Calculated properties

HSE06+D3 gives C26H26O2N10S14 (space group P-1) a calculated least direct gap of 0.33 eV, a density of 1.60 g/cm³ and an energy above competing phases of 292 meV/atom.
r2SCAN meta-GGA gives La4CoFeTi2Ge2N6 (space group P-4m2) (remark: the magnetic order is undecided) a net magnetic moment of 0.1 μB per atom.
r2SCAN meta-GGA gives Cu2CrVO4 (space group P2/m) a bulk modulus of 166 GPa.
r2SCAN meta-GGA gives BaY3Si2 (space group Imm2) a calculated band gap of 0.0 eV.
DFT (PBEsol) gives the (111) surface of Heusler Co2TiSn (space group Fm-3m) a work function of 3.3 eV.
r2SCAN meta-GGA predicts that the (0001) surface of Na5Hf3Ti4Te14 (space group R-3m) has a surface energy of 0.1 J/m².
r2SCAN meta-GGA gives triclinic AuAlWO6 (space group P1) a volume of 12 Å³ per atom.
r2SCAN meta-GGA gives the hexagonal YMn3B2(10-11) surface (space group P6/mmm) a surface energy of 2.2 J/m².
r2SCAN meta-GGA gives the orthorhombic Sr2RhCu2(001) surface (space group Immm) a work function of 2.2 eV.
r2SCAN meta-GGA gives cubic AgInS2 (space group Fd-3m) a density of 5.98 g/cm³ and an energy above competing phases of 51 meV/atom. In the lab, AgInS2 (chalcopyrite, I-42d) shows a density of 5 g/cm³ (low-temperature form).
r2SCAN meta-GGA predicts that SrAl3Ge2 (space group P-6m2) has a calculated band gap of 0.0 eV.
r2SCAN meta-GGA predicts that Sr4FeCuZn2Ge4 (space group P3m1) has a largest atomic moment of 3.01 μB, a magnetisation of 0.00 T, a size of the spin polarisation at Fermi level of 0.00 % and a lead of parallel spins over the best other order of -129 meV per magnetic atom.